DFT results

According to PBEsol, a (100)-oriented Nb4N5 surface [I4/m] (13.7 Å thick film) has a vacuum work function of 3.15 eV.

At the HSE06 level, Cu(Au) in Y3Ru2Au [P4/mmm] (substitution level 1/4) (remark: doubtful: it includes the strain energy of another functional's geometry) shows a substitution energy of 1.21 eV.

According to SOGGA, Zr(La) in La2Zn4Ga3Sn [C222] (substitution level 1/6) has a density of states within about 0.4 eV of the Fermi energy of 0.286 states/eV per atom.

According to r2SCAN+D3(BJ)-ATM, O(i)× in TaSn3SSe7 [Pm] (24-atom supercell) has a density of states within about 0.4 eV of the Fermi energy of 0.170 states/eV per atom.